When orthorhombic TiGeO₄ (space group Cmmm) (bands: hse06, direction: fastest, kelvin: 300, field: 100, length: 50, height: 0.05) is calculated with ensemble Monte Carlo (on r²SCAN's valleys corrected by HSE06, with an input set by hand) (remark: with an input chosen by hand), the v_drift (electrons, F = 100 kV/cm) is 0.69 10⁷ cm/s, the mean electron energy ⟨E⟩ (F = 100 kV/cm) is 0.072 eV, the average electron velocity over the first 50 nm at 100 kV/cm is 0.66 10⁷ cm/s and the Monte Carlo electron mobility along the field is 110 cm²/Vs.
We ran DFT (r2SCAN) on monoclinic Sc₆As₅S (space group C2/m) and found that its rigidity modulus is 65 GPa and its elastic modulus is 159 GPa.
We ran strained cells' stresses (r²SCAN+rVV10) on trigonal BiGeTe₃ (space group P3̄1m) (temperature: 600, bands: hse06, carriers: electrons, doping: 19) and found that its AMSET input longitudinal modulus is 41 GPa.
We ran AMSET without the carriers' screening of phonons (r²SCAN's bands fitted to HSE06's, with spin-orbit coupling) on orthorhombic Sn₂Sr₅P₆ (space group Pbam) and found that its relative contribution of polar optical phonons to hole scattering in the pure crystal at 600 K is 93 %, its AMSET peak σS² along the most favorable axis divided by σS² along the least favorable axis at equal p-type doping and 600 K is 10.5, its maximum p-type power factor along the best axis at 600 K from AMSET is 19.7 μW/(cm K²), its electrical conductivity σ computed with AMSET for 10¹⁹ cm⁻³ hole doping at 600 K is 21 S/cm and its AMSET-calculated mobility at 600 K for a hole concentration of 10¹⁹ cm⁻³ is 13 cm²/Vs.
We ran r²SCAN+U on monoclinic VTi₂O₄ (space group C2/c) and found that its theoretical Kane energy parameter of the lowest vertical band-to-band transition is 0.00 eV, its theoretical blueshift of the optical absorption onset from the electronic band gap is 0.16 eV, its birefringence Δn at 589 nm is 0.427 and its n(589 nm) is 2.51.
We ran DFT (r2SCAN) on rhombohedral Mo₂Zr₂C₃ (space group R3̄m) (spin-orbit: if heavy) and found that its r2SCAN square-wire resistivity ρ (w = 8 nm, T = 300 K, any SOC correction included) is 42.5 μΩ cm.
When SiTe (space group P-3m1) is calculated with rev-vdW-DF2, the V/N is 28 Å3/atom.
We ran r²SCAN, intrinsic part, bands filled at 300 K on Zr5ZnSn3 (space group P63/mcm) and found that its σSH (r2SCAN, spin ∥ spin current) is 7 ħ/e S/cm and its spin Hall conductivity (r2SCAN) is -122 ħ/e S/cm.
When Nb2MoB2 (space group P4/mbm) is calculated with Meep, on r²SCAN, the image contrast of the mask's dense lines is 93.4 % and the two-pitch best-focus delta of the mask is 6.7 nm.
We ran DFT (r2SCAN) on tetragonal Zn₂Y₅Sb (space group I4/mcm) and found that its V/N is 26 Å3/atom.
When orthorhombic La₃NTe₃ (space group Pnma) is calculated with hybrid DFT (HSE06), the V/N is 32 Å3/atom.
When La3MgO (space group Pm-3m) is calculated with r²SCAN+rVV10, the incompressibility is 60 GPa.